Ti3Sn [Pm-3m]
functional: r²SCAN
shear modulus: 49 GPa
modulus of elasticity in tension: 128 GPa

Ho4BS3 [Cmmm]
functional: r²SCAN
V/N: 20.4 A^3/atom

tetragonal V3O10As [P-4m2, #115]
functional: r2SCAN+U
shear modulus: 34 GPa
modulus of elasticity in tension: 83 GPa

tetragonal Mg2Cs3F7 (001) surface [I4/mmm, #139]
functional: r²SCAN
VBM depth below vacuum: 5.85 eV